Computed values

[MACE-MPA-0 (machine-learned potential)] Ag2ZnSiS2TeSe (P1): heat of formation = -0.36 eV per atom
[optB88-vdW] TiIr2Cu (I4/mmm) (remark: doubtful: it includes the strain energy of another functional's geometry): heat of formation = -0.51 eV per atom
[r2SCAN+SOC] Mo3N (P6_322): heat of formation = -0.21 eV per atom
[HSE06] TaNiB (Cmcm) (remark: doubtful: it includes the strain energy of another functional's geometry): heat of formation = -0.67 eV per atom
[mBEEF] MoSn2 (I4/mcm): heat of formation = 0.01 eV per atom
[LAK] Hf3CN2 (I4/mmm) (remark: doubtful: it includes the strain energy of another functional's geometry): heat of formation = -1.63 eV per atom
[r2SCAN] YLu3B4 (Cm): heat of formation = -0.48 eV per atom
[RPA@r2SCAN] NbRh2Cu (P4/mmm): heat of formation = -0.39 eV per atom
[r2SCAN+SOC] Hf3ZrC2N2 (P4/mmm): heat of formation = -1.57 eV per atom
[PBEsol] ordered In0.5Ga0.5S (P2_1/m): heat of formation = -0.50 eV per atom
[r2SCAN] K2YO6Br (Fm-3m): heat of formation = -1.39 eV per atom
[AM05] Ag4SrP2 (R-3m): heat of formation = -0.29 eV per atom
[MACE-MPA-0+D3(BJ) (machine-learned potential)] NaAgAl2S2Te2 (C2): heat of formation = -0.73 eV per atom
[SevenNet-0 (machine-learned potential)] ScMo2Al4 (I4/mmm): heat of formation = -0.41 eV per atom
[OFR2] Ca4ZnSe5 (R-3m) (remark: doubtful: it includes the strain energy of another functional's geometry): heat of formation = -1.78 eV per atom
[HSE06] PdNiSi2 (Pmm2) (remark: doubtful: it includes the strain energy of another functional's geometry): heat of formation = -0.51 eV per atom
[MS-B86bl] CaZr2SO8 (Cmmm): heat of formation = -2.23 eV per atom
[rSCAN] Sn2Bi2Te5 (P-3m1) (remark: doubtful: it includes the strain energy of another functional's geometry): heat of formation = -0.26 eV per atom
[optB88-vdW] Ga4N3As (Pmm2): heat of formation = -0.32 eV per atom
[vdW-DF] HfPt2S3Se3 (P3m1): heat of formation = -0.79 eV per atom
[LDA] ordered MgSe0.4Te0.6 (I-4m2) (remark: doubtful: it includes the strain energy of another functional's geometry): heat of formation = -0.98 eV per atom
[PET-OMAD-S (machine-learned potential)] CsCd4As3 (P4/mmm): heat of formation = -0.24 eV per atom
[MACE-MPA-0 (machine-learned potential)] Ti2MoB6 (P6/mmm): heat of formation = -0.84 eV per atom
[HSE06+D3(BJ)] CdSn3O4 (Amm2): heat of formation = -1.17 eV per atom